Simulation summary

| formula | system | method | net Bader charge on the adsorbate [e] | work function change on adsorption [eV] | highest harmonic wavenumber of the adsorbate [cm-1] |
|---|---|---|---|---|---|
| atomic Zn adsorbed on Ru(0001) precovered with 15.7 Zn per nm² | 1.59 nm² cell | rev-vdW-DF2 | 0.06 | -0.20 | 105 |